The (Nb$_{Hf}$ + La$_{Hf}$) complex in m-HfO$_{2}$ (charge -1, spin 1/2, about C1 symmetry, nucleus: Hf with 7 O at 2.06 to 2.26 Å, 3.42 Å from the atom with the most spin) was studied in DD-PBE0 on HSE06 geometries (remark: hardly checked against measurements for such a metal; the isotropic part lacks core polarization), where its ¹⁷⁷Hf Fermi contact hyperfine interaction equals 6.64 MHz and its ¹⁷⁷Hf anisotropic hyperfine parameter b (A∥ = a + 2b) equals 0.16 MHz.